Calculated properties

When Ni₃PdB₂ (No. 6) is calculated with BEEF-vdW (remark: doubtful: the cell and its end members may not have kept one structure), the excess enthalpy over a mechanical mixture of Pnnm Pd₂B and Pnnm Ni₂B is 53.93 meV per atom.